DFT results

At the MACE-MPA-0 (machine-learned potential) level, Pb substituting for Sb in La2Ni4SbAs3 (P-4m2) (1 in 4) shows a substitution energy of 1.1 eV.
At the PET-MAD-S 1.6 (machine-learned potential) level, a Ti-for-Mo substitution (site 1 of 5) in tetragonal TaWMo5 (#107) (1 in 25) shows a substitution energy of -0.1 eV.
According to r2SCAN+D3(BJ), a Na-for-Ti substitution in hexagonal Ti2AlN (#194) (1 in 16) has a substitution energy of 3.4 eV.
According to HSE06, Zr substituting for Ti in TiTaCo3Cu (R3m) (1 in 4) (remark: doubtful: the cells may differ in a second way, such as a distortion that only some of them made, so their differences needn't come from the stated change) has a substitution energy of -0.1 eV.
At the rSCAN level, a Ru-for-Pt substitution in trigonal Pt2Al3 (#164) (1 in 18) (remark: doubtful: it includes the strain energy of another functional's geometry) shows a substitution energy of 1.3 eV.
According to r2SCAN+D3(BJ), P substituting for Se (site 1 of 2) in Ag2Ga2Se3Te (C2) (1 in 12) has a substitution energy of 1.4 eV.
According to PBEsol, a Mg-for-Na substitution in monoclinic sodium hydroxide (#11) (1 in 8) has a substitution energy of -0.5 eV.
According to MS-B86bl, a Pb-for-Y substitution in rock salt yttrium nitride (1 in 16) (remark: doubtful: it includes the strain energy of another functional's geometry) has a substitution energy of 5.8 eV.
According to MACE-MPA-0 (machine-learned potential), a Sn-for-In substitution in hexagonal Mg3In (#194) (1 in 12) has a substitution energy of -0.1 eV.
At the HSE06 level, a Si-for-As substitution (site 2 of 3) in monoclinic SrPt4As6 (#15) (1 in 24) (remark: doubtful: it includes the strain energy of another functional's geometry) shows a substitution energy of 0.8 eV.
According to PBEsol, a Ti-for-Nb substitution in tetragonal NbPd3Zn2 (#123) (1 in 4) has a substitution energy of -0.4 eV.
According to AM05, a Cu-for-Ir substitution (14-fold site) in tetragonal RuIr2NiAl4 (#99) (1 in 8) (remark: doubtful: it includes the strain energy of another functional's geometry) has a substitution energy of 1.6 eV.
At the MACE-MPA-0 (machine-learned potential) level, Cr substituting for V (site 4 of 4) in V15Ru (Pm-3m) (1 in 30) shows a substitution energy of 0.0 eV.
According to PET-OMat-S (machine-learned potential), a Ni-for-Pt substitution (4-fold site) in tetragonal Y2Pt3AuAl4 (#115) (1 in 12) has a substitution energy of 1.2 eV.
At the PET-OMat-S (machine-learned potential) level, a vanadium-for-Sc substitution (next to 2 C and 1 N) in monoclinic Sc4CNSe2 (#10) (1 in 16) shows a substitution energy of 1.9 eV.
According to r2SCAN+rVV10, Au substituting for Rh (5-fold site) in La2Rh3ZnSi4 (P-4m2) (1 in 12) has a substitution energy of 0.6 eV.
At the optB88-vdW level, Br substituting for S (site 4 of 7) in Hf3TaS7Se (P3m1) (1 in 28) (remark: doubtful: it includes the strain energy of another functional's geometry) shows a substitution energy of -0.3 eV.
According to PET-MAD-S 1.6 (machine-learned potential), an Al-for-In substitution (site 3 of 4) in monoclinic In4Ga3As7 (#8) (1 in 12) has a substitution energy of -0.5 eV.
According to PBEsol, a Mg-for-Nb substitution in trigonal Ba3SrNb2O9 (#164) (1 in 4) (remark: doubtful: two programs disagree under PBEsol) has a substitution energy of 8.0 eV.
At the r2SCAN level, Te substituting for S (site 3 of 4) in In5S7 (C2/m) (1 in 21) shows a substitution energy of 0.9 eV.
At the HSE06 level, Bi substituting for Ir in Nb3Ir (Pm-3n) (1 in 8) (remark: doubtful: it includes the strain energy of another functional's geometry) shows a substitution energy of 3.0 eV.
At the PET-OMAD-S (machine-learned potential) level, an Al-for-Ga substitution (12-fold site) in tetragonal CaPtGa5 (#123) (1 in 20) shows a substitution energy of 0.2 eV.
At the PBEsol level, Sb substituting for Ge in CdGePAs (C2) (1 in 10) (remark: doubtful) shows a substitution energy of 1.1 eV.
According to MACE-MPA-0 (machine-learned potential), a vanadium-for-Nb substitution (site 1 of 2) in hexagonal niobium carbide (NbC) (#194) (1 in 24) has a substitution energy of 0.3 eV.